monoclinic Cu2SiS3 (#9) by DFT-r2SCAN → lattice thermal conductivity along a at 300 K by the Boltzmann equation in r2SCAN 4.90 W/(m K), lattice thermal conductivity along b at 300 K by the Boltzmann equation in r2SCAN 4.23 W/(m K), lattice thermal conductivity along c at 300 K by the Boltzmann equation in r2SCAN 4.70 W/(m K), free path beyond which half of the heat is carried at 300 K by the Boltzmann equation in r2SCAN 122.5 nm, mean lattice thermal conductivity with one isotope of each element at 300 K by the Boltzmann equation in r2SCAN 4.56 W/(m K), share of the heat-carrying phonons' scattering that is by four-phonon collisions in r2SCAN at 300 K 13.23 %; vs experimental value: thermal conductivity = 1.2 W/(m K) (low-temperature allotrope, polycrystal, 298 K)
monoclinic BiSrO3 (#14) by DFT-r2SCAN → lattice thermal conductivity along a at 300 K by the Boltzmann equation in r2SCAN 1.94 W/(m K), lattice thermal conductivity along b at 300 K by the Boltzmann equation in r2SCAN 1.82 W/(m K), lattice thermal conductivity along c at 300 K by the Boltzmann equation in r2SCAN 1.91 W/(m K), free path beyond which half of the heat is carried at 300 K by the Boltzmann equation in r2SCAN 17.2 nm, mean lattice thermal conductivity with one isotope of each element at 300 K by the Boltzmann equation in r2SCAN 1.90 W/(m K), share of the heat-carrying phonons' scattering that is by four-phonon collisions at 300 K by the Boltzmann equation in r2SCAN 16.5 %
tetragonal BeGeP2 (#122) by DFT-r2SCAN → lattice thermal conductivity along a at 300 K by the Boltzmann equation in r2SCAN 66.40 W/(m K), lattice thermal conductivity along b at 300 K by the Boltzmann equation in r2SCAN 66.40 W/(m K), lattice thermal conductivity along c at 300 K by the Boltzmann equation in r2SCAN 69.90 W/(m K), free path beyond which half of the heat is carried at 300 K by the Boltzmann equation in r2SCAN 523.5 nm, mean lattice thermal conductivity with one isotope of each element at 300 K by the Boltzmann equation in r2SCAN 80.68 W/(m K), share of the heat-carrying phonons' scattering that is by four-phonon collisions at 300 K by the Boltzmann equation in r2SCAN 5.4 %
briartite (FeCu2GeS4) by DFT-r2SCAN (remark: without scattering by spins) → lattice thermal conductivity along a at 300 K by the Boltzmann equation in r2SCAN 9.41 W/(m K), lattice thermal conductivity along b at 300 K by the Boltzmann equation in r2SCAN 9.41 W/(m K), lattice thermal conductivity along c at 300 K by the Boltzmann equation in r2SCAN 9.06 W/(m K), mean lattice thermal conductivity with one isotope of each element at 300 K by the Boltzmann equation in r2SCAN 9.38 W/(m K), lattice thermal conductivity in its best direction at 300 K by the Boltzmann equation in r2SCAN 9.41 W/(m K)
orthorhombic MgTeO4 (#60) by DFT-r2SCAN → lattice thermal conductivity along a at 300 K by the Boltzmann equation in r2SCAN 7.17 W/(m K), lattice thermal conductivity along b at 300 K by the Boltzmann equation in r2SCAN 6.41 W/(m K), lattice thermal conductivity along c at 300 K by the Boltzmann equation in r2SCAN 10.30 W/(m K), free path beyond which half of the heat is carried at 300 K by the Boltzmann equation in r2SCAN 47.2 nm, mean lattice thermal conductivity with one isotope of each element at 300 K by the Boltzmann equation in r2SCAN 8.11 W/(m K), share of the heat-carrying phonons' scattering that is by four-phonon collisions at 300 K by the Boltzmann equation in r2SCAN 2.9 %
α-MnS (Fm-3m) by DFT-r2SCAN (remark: without scattering by spins) → lattice thermal conductivity along a at 300 K by the Boltzmann equation in r2SCAN 5.88 W/(m K), lattice thermal conductivity along b at 300 K by the Boltzmann equation in r2SCAN 5.88 W/(m K), lattice thermal conductivity along c at 300 K by the Boltzmann equation in r2SCAN 5.88 W/(m K), mean lattice thermal conductivity with one isotope of each element at 300 K by the Boltzmann equation in r2SCAN 5.89 W/(m K), lattice thermal conductivity in its best direction at 300 K by the Boltzmann equation in r2SCAN 5.88 W/(m K)
tetragonal SnHgRb2Te4 (#121) by DFT-r2SCAN → lattice thermal conductivity along a at 300 K by the Boltzmann equation in r2SCAN 0.39 W/(m K), lattice thermal conductivity along b at 300 K by the Boltzmann equation in r2SCAN 0.39 W/(m K), lattice thermal conductivity along c at 300 K by the Boltzmann equation in r2SCAN 0.84 W/(m K), free path beyond which half of the heat is carried at 300 K by the Boltzmann equation in r2SCAN 12.9 nm, mean lattice thermal conductivity with one isotope of each element at 300 K by the Boltzmann equation in r2SCAN 0.54 W/(m K), share of the heat-carrying phonons' scattering that is by four-phonon collisions at 300 K by the Boltzmann equation in r2SCAN 13.2 %
monoclinic WCdSr2O6 (#14) by DFT-r2SCAN → lattice thermal conductivity along a at 300 K by the Boltzmann equation in r2SCAN 2.67 W/(m K), lattice thermal conductivity along b at 300 K by the Boltzmann equation in r2SCAN 2.52 W/(m K), lattice thermal conductivity along c at 300 K by the Boltzmann equation in r2SCAN 2.78 W/(m K), free path beyond which half of the heat is carried at 300 K by the Boltzmann equation in r2SCAN 20.1 nm, mean lattice thermal conductivity with one isotope of each element at 300 K by the Boltzmann equation in r2SCAN 2.71 W/(m K), share of the heat-carrying phonons' scattering that is by four-phonon collisions at 300 K by the Boltzmann equation in r2SCAN 10.4 %
BaSb2O6 (Cmcm) by DFT-r2SCAN → lattice thermal conductivity along a at 300 K by the Boltzmann equation in r2SCAN 9.00 W/(m K), lattice thermal conductivity along b at 300 K by the Boltzmann equation in r2SCAN 4.90 W/(m K), lattice thermal conductivity along c at 300 K by the Boltzmann equation in r2SCAN 4.82 W/(m K), free path beyond which half of the heat is carried at 300 K by the Boltzmann equation in r2SCAN 41.2 nm, mean lattice thermal conductivity with one isotope of each element at 300 K by the Boltzmann equation in r2SCAN 6.27 W/(m K), share of the heat-carrying phonons' scattering that is by four-phonon collisions at 300 K by the Boltzmann equation in r2SCAN 7.3 %
ZnSbO2Cl (P21/m) by r2SCAN+rVV10 → lattice thermal conductivity along a at 300 K by the Boltzmann equation in r2SCAN 1.31 W/(m K), lattice thermal conductivity along b at 300 K by the Boltzmann equation in r2SCAN 4.28 W/(m K), lattice thermal conductivity along c at 300 K by the Boltzmann equation in r2SCAN 4.47 W/(m K), free path beyond which half of the heat is carried at 300 K by the Boltzmann equation in r2SCAN 27.8 nm, mean lattice thermal conductivity with one isotope of each element at 300 K by the Boltzmann equation in r2SCAN 3.32 W/(m K), share of the heat-carrying phonons' scattering that is by four-phonon collisions at 300 K by the Boltzmann equation in r2SCAN 9.2 %
orthorhombic InMg2SbN4 (#31) by DFT-r2SCAN → lattice thermal conductivity along a at 300 K by the Boltzmann equation in r2SCAN 61.09 W/(m K), lattice thermal conductivity along b at 300 K by the Boltzmann equation in r2SCAN 37.24 W/(m K), lattice thermal conductivity along c at 300 K by the Boltzmann equation in r2SCAN 48.02 W/(m K), free path beyond which half of the heat is carried at 300 K by the Boltzmann equation in r2SCAN 290.9 nm, mean lattice thermal conductivity with one isotope of each element at 300 K by the Boltzmann equation in r2SCAN 50.09 W/(m K), share of the heat-carrying phonons' scattering that is by four-phonon collisions at 300 K by the Boltzmann equation in r2SCAN 3.5 %
CaB4O7 (Pmn21) by DFT-r2SCAN → lattice thermal conductivity along a at 300 K by the Boltzmann equation in r2SCAN 5.94 W/(m K), lattice thermal conductivity along b at 300 K by the Boltzmann equation in r2SCAN 10.48 W/(m K), lattice thermal conductivity along c at 300 K by the Boltzmann equation in r2SCAN 10.23 W/(m K), free path beyond which half of the heat is carried at 300 K by the Boltzmann equation in r2SCAN 12.0 nm, mean lattice thermal conductivity with one isotope of each element at 300 K by the Boltzmann equation in r2SCAN 9.16 W/(m K), share of the heat-carrying phonons' scattering that is by four-phonon collisions at 300 K by the Boltzmann equation in r2SCAN 8.4 %
monoclinic ordered Hg0.5Zn0.5Te0.25Se0.75 (#5) by r2SCAN+rVV10 → lattice thermal conductivity along a at 300 K by the Boltzmann equation in r2SCAN 0.85 W/(m K), lattice thermal conductivity along b at 300 K by the Boltzmann equation in r2SCAN 0.82 W/(m K), lattice thermal conductivity along c at 300 K by the Boltzmann equation in r2SCAN 0.74 W/(m K), free path beyond which half of the heat is carried at 300 K by the Boltzmann equation in r2SCAN 12.1 nm, mean lattice thermal conductivity with one isotope of each element at 300 K by the Boltzmann equation in r2SCAN 0.81 W/(m K), share of the heat-carrying phonons' scattering that is by four-phonon collisions at 300 K by the Boltzmann equation in r2SCAN 29.6 %
tetragonal cadmium orthogermanate (#95) by DFT-r2SCAN → lattice thermal conductivity along a at 300 K by the Boltzmann equation in r2SCAN 6.30 W/(m K), lattice thermal conductivity along b at 300 K by the Boltzmann equation in r2SCAN 6.30 W/(m K), lattice thermal conductivity along c at 300 K by the Boltzmann equation in r2SCAN 6.39 W/(m K), free path beyond which half of the heat is carried at 300 K by the Boltzmann equation in r2SCAN 121.1 nm, mean lattice thermal conductivity with one isotope of each element at 300 K by the Boltzmann equation in r2SCAN 6.40 W/(m K), share of the heat-carrying phonons' scattering that is by four-phonon collisions at 300 K by the Boltzmann equation in r2SCAN 4.1 %
xenotime-type lutetium orthoarsenate by DFT-r2SCAN → lattice thermal conductivity along a at 300 K by the Boltzmann equation in r2SCAN 9.74 W/(m K), lattice thermal conductivity along b at 300 K by the Boltzmann equation in r2SCAN 9.74 W/(m K), lattice thermal conductivity along c at 300 K by the Boltzmann equation in r2SCAN 12.46 W/(m K), free path beyond which half of the heat is carried at 300 K by the Boltzmann equation in r2SCAN 50.7 nm, mean lattice thermal conductivity with one isotope of each element at 300 K by the Boltzmann equation in r2SCAN 10.66 W/(m K), share of the heat-carrying phonons' scattering that is by four-phonon collisions at 300 K by the Boltzmann equation in r2SCAN 4.5 %
orthorhombic dipotassium tritelluride (#62) by r2SCAN+rVV10 → lattice thermal conductivity along a at 300 K by the Boltzmann equation in r2SCAN 0.56 W/(m K), lattice thermal conductivity along b at 300 K by the Boltzmann equation in r2SCAN 0.53 W/(m K), lattice thermal conductivity along c at 300 K by the Boltzmann equation in r2SCAN 0.53 W/(m K), free path beyond which half of the heat is carried at 300 K by the Boltzmann equation in r2SCAN 12.3 nm, mean lattice thermal conductivity with one isotope of each element at 300 K by the Boltzmann equation in r2SCAN 0.54 W/(m K), share of the heat-carrying phonons' scattering that is by four-phonon collisions at 300 K by the Boltzmann equation in r2SCAN 11.0 %